Calculated properties

| Compound | Space group | Case | Functional | Remark | Result |
|---|---|---|---|---|---|
| GaAs | F-43m | ordered alloy with Al substituting for 1 of 8 Ga atoms, neutral Ga7AlAs8 cell of symmetry F-43m, in tension along [111], other stresses relaxed | r2SCAN | not checked against measurements; earlier instabilities weren't tested | ideal tensile strength (first maximum of the true stress) 13.3 GPa; ε_eng at peak tensile stress 15 %; Δσ_ideal/σ_ideal(pure host) 1.0 % |
| AlN | P6_3mc | wurtzite structure, under a constant hydrostatic pressure of 8 GPa, in tension along [0001], other stresses relaxed, stress and strain counted from the hydrostatic state | RPBE | not checked against measurements | ideal tensile strength (first maximum of the true stress) 45.5 GPa; ε_eng at peak tensile stress 17.5 % |
| Ge | Fd-3m | ordered alloy with Pb substituting for 1 of 16 Ge atoms, neutral Ge15Pb cell of symmetry F-43m, in tension along [111], other stresses relaxed | PBEsol | not checked against measurements; earlier instabilities weren't tested | ideal tensile strength (first maximum of the true stress) 11.2 GPa; ε_eng at peak tensile stress 16.2 %; Δσ_ideal/σ_ideal(pure host) -17.6 % |
| Si | Fd-3m | in tension along [210], other stresses relaxed | r2SCAN | this method missed its lab check | ideal tensile strength (first maximum of the true stress) 21.9 GPa; normalised ideal strength σid/E 0.138 |
| InP | F-43m | ordered alloy with C substituting for 1 of 8 P atoms, neutral In8P7C cell of symmetry F-43m, in tension along [111], other stresses relaxed | HSE06 on r²SCAN geometries | not checked against measurements; a rough estimate, from a coarse k-mesh; earlier instabilities weren't tested | ideal tensile strength estimated at the r2SCAN peak strain 12.0 GPa |
| Re substituting for Mo at the Σ3 (111)[1-10] symmetric tilt grain boundary in bcc Mo | - | one Re atom per 0.17 nm² of boundary, pulled along its normal at 0 K with the lateral lattice held, 30-site bicrystal 4.5 Å across at its narrowest with boundaries 14 Å apart | r2SCAN | not checked against measurements; usually a few % past an instability | ideal tensile strength (maximum normal stress) 37.7 GPa |